According to r2SCAN+U, mozartite CaMnSiO4(OH) has a nearest-neighbour bond length d(H–O) of 1.03 angstrom, a nearest-neighbour bond length d(Si–O) of 1.63 angstrom, a nearest-neighbour bond length d(Mn–O) of 1.86 angstrom and a nearest-neighbour bond length d(Ca–O) of 2.30 angstrom. According to r²SCAN, SrPdPt2 (R-3m) has a nearest-neighbour bond length d(Pd–Pt) of 2.70 angstrom, a nearest-neighbour bond length d(Sr–Pt) of 3.13 angstrom and a nearest-neighbour bond length d(Sr–Pd) of 3.15 angstrom. At the r2SCAN+U level, Li3Mn4O8 (C2/m) shows a nearest-neighbour bond length d(Mn–O) of 1.89 angstrom and a nearest-neighbour bond length d(Li–O) of 2.13 angstrom. According to r2SCAN+rVV10, CsK2Ag2Cl7 (I4/mmm) has a nearest-neighbour bond length d(Ag–Cl) of 2.53 angstrom, a nearest-neighbour bond length d(K–Cl) of 3.06 angstrom and a nearest-neighbour bond length d(Cs–Cl) of 3.58 angstrom. According to r²SCAN, NbSbO4 (P-1) has a nearest-neighbour bond length d(Nb–O) of 1.79 angstrom and a nearest-neighbour bond length d(Sb–O) of 2.00 angstrom. According to r2SCAN+U, CrVO3 (P1) has a nearest-neighbour bond length d(V–O) of 1.94 angstrom and a nearest-neighbour bond length d(Cr–O) of 1.97 angstrom. At the r²SCAN level, Fe3Pd2Pt (Cmmm) shows a nearest-neighbour bond length d(Fe–Pd) of 2.67 angstrom and a nearest-neighbour bond length d(Fe–Pt) of 2.67 angstrom. According to r²SCAN, TbPd2Si (Pnma) has a nearest-neighbour bond length d(Pd–Si) of 2.48 angstrom and a nearest-neighbour bond length d(Tb–Pd) of 2.96 angstrom. According to r²SCAN, Sr2Mg2Ag15 (R-3m) has a shortest Ag–Ag distance of 2.79 angstrom, a shortest Mg–Mg distance of 2.93 angstrom and a nearest-neighbour bond length d(Sr–Ag) of 3.41 angstrom. At the r²SCAN level, Ba6Ag5 (Immm) shows a nearest-neighbour bond length d(Ba–Ag) of 3.50 angstrom. At the r²SCAN level, Y6PtCu2 (Immm) shows a shortest Cu–Cu distance of 2.29 angstrom, a nearest-neighbour bond length d(Y–Cu) of 2.78 angstrom and a nearest-neighbour bond length d(Y–Pt) of 2.95 angstrom. According to r2SCAN+rVV10, C18H6Br2Cl6N (P-1) has a nearest-neighbour bond length d(C–H) of 1.08 angstrom, a nearest-neighbour bond length d(C–N) of 1.33 angstrom, a shortest C–C distance of 1.38 angstrom, a nearest-neighbour bond length d(C–Cl) of 1.72 angstrom and a nearest-neighbour bond length d(C–Br) of 1.89 angstrom. At the r²SCAN level, Pt4Cu3Al2 (P-3m1) shows a shortest Cu–Cu distance of 2.49 angstrom, a nearest-neighbour bond length d(Cu–Al) of 2.52 angstrom, a nearest-neighbour bond length d(Pt–Al) of 2.57 angstrom and a nearest-neighbour bond length d(Pt–Cu) of 2.58 angstrom. According to r2SCAN+rVV10, Ba4GaSb4 (P42/nmc) has a nearest-neighbour bond length d(Ga–Sb) of 2.72 angstrom and a nearest-neighbour bond length d(Ba–Ga) of 3.39 angstrom. According to r²SCAN, Sc4RhPt2Ag (R-3m) has a nearest-neighbour bond length d(Sc–Rh) of 2.77 angstrom, a nearest-neighbour bond length d(Sc–Pt) of 2.79 angstrom and a nearest-neighbour bond length d(Sc–Ag) of 2.88 angstrom. At the r²SCAN level, Pu2AsO2 (P-3m1) shows a nearest-neighbour bond length d(Pu–O) of 2.34 angstrom and a nearest-neighbour bond length d(Pu–As) of 2.96 angstrom. According to r²SCAN, MoCrMnGa (F-43m) has a nearest-neighbour bond length d(Cr–Ga) of 2.66 angstrom, a nearest-neighbour bond length d(Mo–Cr) of 2.66 angstrom and a nearest-neighbour bond length d(Mo–Mn) of 2.66 angstrom. According to r²SCAN, RbAlMo2O8 (P-3m1) has a nearest-neighbour bond length d(Mo–O) of 1.72 angstrom, a nearest-neighbour bond length d(Al–O) of 1.89 angstrom and a nearest-neighbour bond length d(Rb–O) of 3.03 angstrom. According to r2SCAN+U, BaLaCrTiO6 (F-43m) has a nearest-neighbour bond length d(Ti–O) of 1.96 angstrom, a nearest-neighbour bond length d(Cr–O) of 1.98 angstrom, a nearest-neighbour bond length d(Ba–O) of 2.79 angstrom and a nearest-neighbour bond length d(La–O) of 2.79 angstrom. According to r2SCAN+U, Cu2Ti3V(PO4)6 (P1) has a nearest-neighbour bond length d(P–O) of 1.51 angstrom, a nearest-neighbour bond length d(Ti–O) of 1.87 angstrom, a nearest-neighbour bond length d(V–O) of 1.92 angstrom and a nearest-neighbour bond length d(Cu–O) of 1.94 angstrom. At the r2SCAN+rVV10 level, K2CaUTe4 (P2/m) shows a nearest-neighbour bond length d(U–Te) of 3.03 angstrom, a nearest-neighbour bond length d(Ca–Te) of 3.17 angstrom and a nearest-neighbour bond length d(K–Te) of 3.44 angstrom. At the r2SCAN+rVV10 level, Rb4AuOBr (I4mm) shows a nearest-neighbour bond length d(Rb–O) of 2.66 angstrom, a nearest-neighbour bond length d(Rb–Au) of 3.47 angstrom and a nearest-neighbour bond length d(Rb–Br) of 3.47 angstrom. At the r2SCAN+rVV10 level, FePS3 (P-1) shows a nearest-neighbour bond length d(P–S) of 2.02 angstrom and a nearest-neighbour bond length d(Fe–S) of 2.42 angstrom. According to r²SCAN, RhPtZn2 (P4/mmm) has a nearest-neighbour bond length d(Pt–Zn) of 2.61 angstrom and a nearest-neighbour bond length d(Rh–Zn) of 2.61 angstrom. According to r²SCAN, Ba2In2Sn3 (C2/m) has a shortest Sn–Sn distance of 2.96 angstrom, a nearest-neighbour bond length d(In–Sn) of 3.03 angstrom and a nearest-neighbour bond length d(Ba–In) of 3.57 angstrom. According to r2SCAN+rVV10, K3Ru2Br9 (P6_3/m) has a nearest-neighbour bond length d(Ru–Br) of 2.50 angstrom and a nearest-neighbour bond length d(K–Br) of 3.32 angstrom. At the r²SCAN level, Pd8Cu2Ga (C2/m) shows a nearest-neighbour bond length d(Pd–Cu) of 2.62 angstrom and a nearest-neighbour bond length d(Pd–Ga) of 2.65 angstrom. According to r²SCAN, CaLa14Sc (P4/mmm) has a shortest La–La distance of 3.64 angstrom, a nearest-neighbour bond length d(La–Sc) of 3.71 angstrom and a nearest-neighbour bond length d(Ca–La) of 3.77 angstrom. At the r²SCAN level, CaAl2Si2 (P-3m1) shows a nearest-neighbour bond length d(Al–Si) of 2.50 angstrom and a nearest-neighbour bond length d(Ca–Si) of 3.04 angstrom. According to r²SCAN, Cs2YMg3F12 (R-3m) has a nearest-neighbour bond length d(Mg–F) of 1.96 angstrom, a nearest-neighbour bond length d(Y–F) of 2.17 angstrom and a nearest-neighbour bond length d(Cs–F) of 3.23 angstrom. According to r²SCAN, CaRhO3 (P6_322) has a nearest-neighbour bond length d(Rh–O) of 2.00 angstrom and a nearest-neighbour bond length d(Ca–O) of 2.37 angstrom. At the r²SCAN level, V5W2Al (I4/mmm) shows a nearest-neighbour bond length d(V–Al) of 2.63 angstrom, a shortest V–V distance of 2.63 angstrom and a nearest-neighbour bond length d(V–W) of 2.63 angstrom.